At the r²SCAN level, a Ga atom (bonded to 5 O; 3.44 Å from the defect) at interstitial H (charge -1; as H on metal; nearest metals Ga at 1.6 Å, In at 2.0 Å, In at 3.3 Å, Ga at 3.4 Å and Ga at 3.5 Å) in amorphous indium-gallium oxide (1:5 In:Ga) (remark: such values missed their lab check; a learned potential made the glass; usually not the lowest form at this charge) shows a ⁷¹Ga QCC (C_Q) of 14.5 MHz and an asymmetry parameter η of the electric field gradient tensor of 0.60.

According to r²SCAN, an extra Ni atom in amorphous Zn2SiO4 (charge -1, Fermi level at mid-gap, mean over cells' lowest sites) (remark: not checked against measurements; a learned potential made the glass) has an E_sol (ref. bulk Ni) of 2.88 eV and an insertion energy relative to an isolated Ni atom of -1.71 eV.

According to r2SCAN+rVV10, the etch step *ZrCl2 + HCl(g) → *ZrCl2-Cl + H (on 1 O), where Cl is shared with Zr (HCl splitting its H-Cl bond; once the site has reacted with 2 HCl) on adsorbate-free monoclinic ZrO₂(001) (lateral cell size: 1.07 nm²) (remark: the surface is metastable, as it has a lower form) has a highest occupied level of the slab relative to the vacuum level before reaction of -7.58 eV, a pre-reaction lowest unoccupied energy level of the slab with respect to vacuum of -3.65 eV and a Δμ⊥ per cell (initial surface → adsorbed products, outward positive) of -0.04 e Å.

According to r²SCAN, a Si dangling bond (backed by three C) with added SH near the interface of nitrided SiO2 on the polar faces of 4H-SiC (0.7 Å into the 4H-SiC from interface 1, the Si face, (0001), of 4H-SiC against nitrided SiO2) (remark: one site in one model; shallow levels aren't counted; a lower structure may be missing; its depth differs with its charge) has an energetically favoured defect charge q throughout the energy gap of 4H-SiC of 0.00 e.

According to RPBE, diffusion of the pair of substitutional P and a vacancy on Si sites along the coincidence interface of tetragonal MoSi2(110) with Si-terminated 3C-SiC(111) (coincidence-site match of 4:9 surface cells, θ = 0.1°, SiC strain -2%, -2.3%) (remark: the same calculation in r2SCAN missed its lab check; an idealized interface) has a defect segregation energy with respect to bulk MoSi₂ (negative = bound) of -0.81 eV.

According to r2SCAN+rVV10//rev-vdW-DF2, Al(hfac)* → Al* + hfac* over Rh(100), hfac being hexafluoroacetylacetonate (hfac: hexafluoroacetylacetonate) (remark: this method puts whole depositions too far uphill) has a reaction energy with each species adsorbed separately of 0.47 eV.

According to r²SCAN, antipolar orthorhombic (Pbca) HfO2 with La on 6.25% of the cation sites and compensating vacancies on 1.56% of the O sites (clamped to the polar phase's (001) plane at 0% biaxial strain, in its own lowest orientation, one quasi-random Hf30La2O63 cell) (remark: not checked against measurements) has a theoretical band gap Eg (counting any defect levels) of 4.18 eV.

According to r2SCAN+rVV10, a surface Si atom (bonded to H and 2 Si, and to O of the adsorbate; 0.3 Å above the adsorbate-free surface's top heavy atom; one of 2 alike) beside reacted RuO4 (split into HO3Ru (with H from the slab, on Si) and O (on Si)) on Si(110), with one H on each top Si atom (coverage 0.80 per nm²) (remark: other products may be lower) has a r(Si-H) of 1.50 angstrom, a smallest bond length d(Si–Si) of 2.36 angstrom, an upper end of the Si–Si bond-length range of 2.38 angstrom and an interatomic distance of the Si-O bond (substrate to adsorbate) of 1.68 angstrom.

At the rev-vdW-DF2 level, atomic Cl on Mo₃Si(110), Si termination, precovered by 8.9 Si per nm² (periodic surface cell of 1.35 square nanometres) (remark: this method missed its lab check on clean surfaces) shows a surface binding energy of the adsorbate, Eb (negative if bound) of -3.52 eV and a shift in adsorption energy vs. the clean surface (positive if weaker) of -0.18 eV.

According to HSE06 on r2SCAN geometries, an O atom (bonded to 2 In and 1 Ga; 2.02 Å from the defect) at interstitial H (charge +1; as a hydroxyl; nearest metals Ga at 2.6 Å, In at 2.7 Å, In at 2.8 Å, In at 2.8 Å and Ga at 3.1 Å) in amorphous In-Ga oxide (In:Ga = 2:1) (remark: such values missed their lab check; a learned potential made the glass) has a ¹⁷O quadrupolar coupling constant C_Q of 4.28 MHz.

At the TASK level, near-interfacial V_O in an amorphous ZrO₂/Al₂O₃ bilayer, both layers amorphous (within non-crystalline ZrO₂, 1.8 Å from interface no. 1) (remark: one site in one model; the glass itself may hold the carrier; the same calculation in HSE06 missed its lab check) shows an ε(+1/0) − E_VBM, a-ZrO₂ of 4.16 eV.

At the r²SCAN level, an H atom (neighbours Ga at 1.65 Å (which has 3 O), Zn at 1.75 Å (3 O); nearest O at 2.54 and 2.62 Å) at an O vacancy holding two H (charge 0; as two H on metals; the missing O was bonded to 2 In, 1 Ga and 1 Zn; nearest metals Zn at 1.7 Å, Ga at 2.0 Å, In at 2.8 Å, In at 2.8 Å and In at 3.2 Å) in amorphous In-Ga-Zn oxide (In:Ga:Zn = 3:2:1) (remark: such values missed their lab check, which had only other elements; a learned potential made the glass; includes a lasting rearrangement of the glass) shows a ²H QCC (C_Q) of 0.087 MHz and an asymmetry parameter η of the electric field gradient tensor of 0.07.

According to harmonic transition-state theory on rev-vdW-DF2, the reaction C2H2* → 2 CH* on Ru/Si-terminated CsCl-type RuSi(110) precovered with 14.4 Si per nm² (periodic surface cell of 0.97 square nanometres) (remark: this method missed its lab check on clean surfaces' barriers; the barrier may be too high, as the path starts above the reactants' lowest state; the surface itself rearranges) has a log10 of the reactive sticking coefficient at 300 °C of -0.1.

According to r2SCAN+rVV10, an antiparallel bilayer of CdI2-type CaCl2 midway between AbC AcB and AbC BaC stacking (sites lettered from the bottom, anions in capitals) (remark: not checked against measurements) has a ΔE vs. AbC AcB stacking of 16.90 meV per unit cell and an interlayer distance between facing atomic planes of 3.094 angstrom.

At the PBEsol on HSE06 geometries level, Mg on Si's site next to Mg on Si's site in alpha-quartz SiO2 in P3221 (charge -1, spin 1/2, about C1 symmetry, nucleus: Si with 4 O at 1.60 to 1.70 Å, 2.63 Å from the atom with the most spin) (remark: the isotropic part lacks core polarization) shows an isotropic ²⁹Si hyperfine parameter A_iso of 9.64 MHz and a ²⁹Si dipolar hyperfine coupling T (A∥ = a_iso + 2T) of -0.68 MHz.

At the LAK on r2SCAN geometries level, an O atom (bonded to 2 In and 1 Ga at 1.84 to 2.12 Å) in amorphous oxide with a metal composition of In:Ga:Zn = 2:3:1 (pristine, quenched model 8) (remark: such values missed their lab check; a learned potential made the glass) shows a ¹⁷O quadrupolar coupling constant C_Q of 4.53 MHz.

According to LAK on r2SCAN geometries, an O atom (bonded to 1 In, 1 Ga and 1 Zn; 3.66 Å from the defect) at interstitial H (charge +1; as a hydroxyl; nearest metals Zn at 2.4 Å, Zn at 2.4 Å, In at 2.5 Å, In at 2.6 Å and Ga at 2.7 Å) in amorphous In-Ga-Zn oxide (In:Ga:Zn = 2:1:2) (remark: such values missed their lab check; a learned potential made the glass) has a ¹⁷O quadrupolar coupling constant C_Q of 4.49 MHz.

At the r²SCAN level, an In atom (bonded to 5 O; 3.58 Å from the defect) at an O vacancy holding two H (charge +2; as one H on metal and a hydroxyl; the missing O was bonded to 3 Ga; nearest metals Ga at 1.9 Å, Ga at 2.0 Å, Ga at 2.4 Å, In at 3.3 Å and Ga at 3.3 Å) in amorphous indium-gallium oxide (1:1 In:Ga) (remark: such values missed their lab check, which had only other elements; a learned potential made the glass; the sign means little, as η is near 1) shows a ¹¹⁵In NQCC (C_Q) of -364 MHz and an asymmetry parameter η of the electric field gradient tensor of 0.96.

According to optB88-vdW//rev-vdW-DF2, the reaction SiHCl3* → SiCl3* + H* on Co/Si-terminated CoSi(100) precovered with 13.7 Si per nm² (1.17 nm² cell) (remark: the same calculation in rev-vdW-DF2 missed its lab check on clean surfaces' barriers) has an activation energy from the adsorbed reactant of 0.77 eV and an apparent activation energy relative to the gas-phase reactant of 0.21 eV.

According to r2SCAN ΔSCF on r2SCAN+rVV10 geometries, a C atom (bonded to H, 2 C and Mg; one of 2 alike) of intact adsorbed MgCp2 on bare RuAl(110) (coverage 1.00 per nm²) (remark: its lab check passed, but had no case like this; partly dissociated, with a bond stretched by over 18%; at best metastable, as a reacted form is lower) has a C 1s core-level binding energy (CLBE, Fermi-level reference, aligned to one measured peak) of 284.15 eV.

According to r²SCAN, N on O's site next to N on O's site in Cu2O in Pn-3m (in its lowest form at each charge) (remark: the spin is unsure; not checked against measurements) has an E(0/−) - E_VBM of 0.26 eV, a ∂(ε(0/-1) − E_VBM)/∂P of -2 meV/GPa and a d(EC − ET)/dp, 0/-1 level of 20 meV/GPa.

At the r2SCAN+rVV10 level, antipolar Pbca-HfO₂ with 3.12% of the host cations replaced by barium and 3.12% by tungsten (zero external stress, random alloy modelled by one Hf₃₀BaWO₆₄ SQS) (remark: not checked against measurements) shows a min(apc, bpc, cpc) of 5.013 angstrom, a length of the middle pseudocubic axis of 5.070 angstrom and a longest pseudocubic lattice parameter of 5.235 angstrom.

According to B3LYP-D4/C-PCM, the second transition state in the aqueous cleavage of the Hf-O bond of Hf(OSiH3)2(OH)-OSiH3 (a cluster model of a silicate of Hf) by H2O2 (keeping its O-O bond) (3 further explicit waters, etchant at 1 mol/L, a path on which the metal first binds the new group; at this point: 2 H transfers) has an internuclear distance of the scissile Hf–O bond to the leaving group of 2.202 angstrom and a magnitude of the imaginary frequency ν‡ of 656 cm-1.

At the r²SCAN level, an atom of manganese in place of silicon at the coincidence boundary between Si-terminated (111) CoSi₂ and N-terminated (0001) TaN of the WC structure type (substitutional at the Si site under greatest compression, 0.86 nm² per solute, 7:12 supercell matching, rotation 10.9°, in-plane strain in TaN of -2.2% and -2.2%) (remark: not checked against measurements; an idealized interface, with no sites tried inside the TaN; a lower structure may exist; the clean interface may be only metastable) shows a segregation energy from substitutional solution in the CoSi₂ bulk (negative when the solute is bound) of -0.70 eV.

According to r2SCAN-D4//ωB97X-D3(BJ), Ta((CH₃)₃CN)(N(CH₃)₂)3 + SiH₄ → Ta((CH₃)₃CNH)(N(CH₃)₂)3(SiH₃) (addition, gas phase) (remark: not checked against measurements) has a singlet TS enthalpy relative to isolated reactants (T = 298 K) of 95.6 kJ mol⁻¹.

At the PBE0-D3(BJ)//ωB97X-D3(BJ) level, the gas-phase ligand exchange AlF3 + Al(N(CH3)2)3 → Al(N(CH3)2)F2 + Al(N(CH3)2)2F (remark: not checked against measurements) shows an enthalpy of reaction at 298 K of -25.9 kJ mol⁻¹.

At the rev-vdW-DF2 level, MoCp2Cl2 adsorbed on Mo(110) precovered with 14.3 Al per nm² (periodic surface cell of 1.75 square nanometres) shows a nearest-neighbour Cl_ads–Al_surf distance of 2.33 angstrom, a longest Mo–C bond in the adsorbed species of 2.38 angstrom, a largest C-C bond length inside the adsorbate of 1.44 angstrom and a longest Mo–Cl bond in the adsorbed species of 2.67 angstrom.

According to optB88-vdW on rev-vdW-DF2 geometries, an ordered monolayer of the alcohol C18H38O (R-OH → RO* + H*, R = octadecyl, H* on a surface anion) on bare β-Ga₂O₃(010) (molecular coverage 1.46 nm⁻², 1 per periodic cell) (remark: not checked against measurements; the uncoated surface has a lower, rebuilt form; includes a rearrangement of the surface) has a reaction energy per molecule relative to the uncoated surface and gas-phase molecules (negative = favorable) of -4.54 eV.

According to LAK on r2SCAN geometries, a Ga atom (bonded to 5 O; 3.47 Å from the defect) at an O vacancy (charge +2; the missing O was bonded to 4 Zn; nearest metals Zn at 2.4 Å, Zn at 2.5 Å, Zn at 2.7 Å, Zn at 2.8 Å and Zn at 3.2 Å) in amorphous Ga-Zn oxide (Ga:Zn = 1:2) (remark: such values missed their lab check; a learned potential made the glass; the sign means little, as η is near 1) has a ⁷¹Ga QCC (C_Q) of 18.7 MHz.

According to rev-vdW-DF2, RuOF₄ adsorbed on the Ru(0001) surface precovered with 7.9 × 10^14 CO/cm² (periodic surface cell of 1.02 square nanometres) (remark: this method missed its lab check on clean surfaces) has a surface binding energy of the adsorbate, Eb (negative if bound) of -3.90 eV and a shift in adsorption energy vs. the clean surface (positive if weaker) of 0.71 eV.

According to DD-PBE0 on HSE06 geometries, a vacancy of B in h-BN in P63/mmc (at the measured lattice, charge 0, spin 1/2, about C2v symmetry, nucleus: N with 2 B at 1.41 Å, 2.76 Å from the atom with the most spin) (remark: may be spin-contaminated) has an isotropic part of the nitrogen-14 hyperfine tensor of -62.3 MHz, a ¹⁴N anisotropic hyperfine constant b (A∥ = a + 2b) of -36.3 MHz, a ¹⁴N quadrupole coupling constant e²qQ/h of 5.48 MHz and a net unpaired spin inside the atomic Voronoi polyhedron of -0.755 electrons.

At the HSE level, S on N's site next to interstitial N in wurtzite GaN in P63mc (in its lowest form at each charge) (remark: the pair may not be bound; not checked against measurements) shows a shift of the defect formation energy on -1.5% hydrostatic volume change, q = +1, Fermi level pinned at the valence band maximum of 391 meV, a shift of the defect formation energy on +1.5% hydrostatic volume change, q = +1, Fermi level pinned at the valence band maximum of -379 meV, a change in defect formation energy at -2% biaxial strain in the (001) plane for charge state +1, with the Fermi level at the VBM of 838 meV, a change in defect formation energy at +2% biaxial strain in the (001) plane for charge state +1, with the Fermi level at the VBM of -720 meV, a formation enthalpy change of the defect in charge state +1 with uniaxial loading along [100] to -1% strain, preferred orientation, Fermi energy at the valence-band edge of 102 meV and a formation enthalpy change of the defect in charge state +1 with uniaxial loading along [100] to +1% strain, preferred orientation, Fermi energy at the valence-band edge of -186 meV.